Within r2SCAN+U, Ba7Mn(BO3)6 (space group R-3, #148) is found to have an average volume per atom of 14.6 Å^3/atom.